Compound	Symmetry	Case	Theory	Remark	Change in relaxed cleavage energy per tantalum atom (energy of segregation from the crystal to the cleaved surface, negative means embrittlement) [eV]	Change in relaxed work of separation ΔW_sep/W_sep,0 relative to the pure crystal [%]
cubic Rh	Fm3̄m	cleavage along a (111) plane doped with Ta at Rh sites, Ta coverage 4.0 atoms nm⁻² or 1 per 4 primitive 1×1 cells, no net cell charge, cleavage through a 2.19 Å interlayer gap	RPBE on rescaled r2SCAN geometries	the same calculation in r2SCAN missed its lab check; may be of another magnetic state	0.52	8.9